Computed values

a collision-limit estimate on ωB97M-V//PBE0-D3(BJ) run on the gas-phase reaction FeCpI(CO)2 → FeCp(CO)2 + I (remark: not checked against measurements; unsure, as CCSD(T) disagrees) finished: log10(k∞,max/s⁻¹) at 200 °C = -3.6, log10(k∞,max/s⁻¹) at 300 °C = 0.0, log10(k∞,max/s⁻¹) at 400 °C = 2.6
a collision-limit estimate on ωB97M-V//PBE0-D3(BJ) run on the gas-phase reaction BeBr2 → BeBr + Br (remark: not checked against measurements) finished: log10(k∞,max/s⁻¹) at 200 °C = -35.4, log10(k∞,max/s⁻¹) at 300 °C = -26.4, log10(k∞,max/s⁻¹) at 400 °C = -20.1
a collision-limit estimate on ωB97M-V//PBE0-D3(BJ) run on gas-phase reaction BMe2(SiMe3) → BMe2 + SiMe3 (remark: not checked against measurements) finished: log10(k∞,max/s⁻¹) at 200 °C = -21.0, log10(k∞,max/s⁻¹) at 300 °C = -14.1, log10(k∞,max/s⁻¹) at 400 °C = -9.2
a collision-limit estimate on ωB97M-V//PBE0-D3(BJ) run on the gas-phase reaction Mo(PF3)4 → Mo(PF3)3 + PF3 (remark: not checked against measurements) finished: log10(k∞,max/s⁻¹) at 200 °C = 3.3, log10(k∞,max/s⁻¹) at 300 °C = 6.0, log10(k∞,max/s⁻¹) at 400 °C = 7.9
a collision-limit estimate on ωB97M(2)//PBE0-D3(BJ) run on gas-phase reaction Hf(NMe2)3(NEtMe) → Hf(NMe2)2(NEtMe) + NMe2 (remark: not checked against measurements) finished: log10(k∞,max/s⁻¹) at 200 °C = -24.1, log10(k∞,max/s⁻¹) at 300 °C = -16.4, log10(k∞,max/s⁻¹) at 400 °C = -11.0
a collision-limit estimate on ωB97M-V//PBE0-D3(BJ) run on the gas-phase reaction MnBr3 → MnBr2 + Br (remark: not checked against measurements) finished: log10(k∞,max/s⁻¹) at 200 °C = 4.7, log10(k∞,max/s⁻¹) at 300 °C = 6.6, log10(k∞,max/s⁻¹) at 400 °C = 7.9
a collision-limit estimate on PBE0-D3(BJ) run on gas-phase reaction Zr(iPr)(NMe2)3 → Zr(NMe2)3 + iPr (remark: not checked against measurements) finished: log10(k∞,max/s⁻¹) at 200 °C = -8.2, log10(k∞,max/s⁻¹) at 300 °C = -3.4, log10(k∞,max/s⁻¹) at 400 °C = 0.0
a collision-limit estimate on r2SCAN-D4//PBE0-D3(BJ) run on gas-phase reaction ZrEt(OMe)3 → Zr(OMe)3 + Et (remark: not checked against measurements) finished: log10(k∞,max/s⁻¹) at 200 °C = -7.7, log10(k∞,max/s⁻¹) at 300 °C = -2.8, log10(k∞,max/s⁻¹) at 400 °C = 0.6
a collision-limit estimate on PBE0-D3(BJ) run on gas-phase reaction IrCp(CO)(py) → IrCp(CO) + pyridine, py: pyridine (remark: not checked against measurements; a ground state's spin is unsure) finished: log10(k∞,max/s⁻¹) at 200 °C = 0.2, log10(k∞,max/s⁻¹) at 300 °C = 3.6, log10(k∞,max/s⁻¹) at 400 °C = 5.9
a collision-limit estimate on r2SCAN-D4//PBE0-D3(BJ) run on gas-phase reaction Si(OMe)3(OiPr) → Si(OMe)3 + OiPr (remark: not checked against measurements) finished: log10(k∞,max/s⁻¹) at 200 °C = -34.1, log10(k∞,max/s⁻¹) at 300 °C = -24.6, log10(k∞,max/s⁻¹) at 400 °C = -17.9
a collision-limit estimate on PBE0-D3(BJ) run on gas-phase reaction FeCpH(CO)2 → FeCp(CO)2 + H (remark: not checked against measurements) finished: log10(k∞,max/s⁻¹) at 200 °C = -10.0, log10(k∞,max/s⁻¹) at 300 °C = -5.2, log10(k∞,max/s⁻¹) at 400 °C = -1.9
a collision-limit estimate on CCSD(T)//PBE0-D3(BJ) run on the gas-phase reaction Al(SiMe3)3 → Al(SiMe3)2 + SiMe3 (remark: not checked against measurements) finished: log10(k∞,max/s⁻¹) at 200 °C = -11.7, log10(k∞,max/s⁻¹) at 300 °C = -6.3, log10(k∞,max/s⁻¹) at 400 °C = -2.5